DFT results

r2SCAN predicts that a Ga atom (bonded to 4 O; 3.16 Å from the defect) at an O vacancy holding one H (charge +1; as H on metal; the missing O was bonded to 2 Ga and 1 Zn; nearest metals Ga at 1.6 Å, Zn at 2.3 Å, Ga at 2.8 Å, Ga at 2.8 Å and Ga at 3.2 Å) in non-crystalline Ga-Zn oxide of metal composition Ga:Zn = 5:1 (remark: not checked against measurements; a learned potential made the glass; without the cell's charged background, about 0.2 eV higher per unit of positive charge; with the core hole its sign may differ) has an initial-state chemical shift of the Ga 1s binding energy from its mean in the defect-free film of 0.10 eV and a Ga 1s BE shift (initial state only, same atom, defective minus pristine) of -0.01 eV.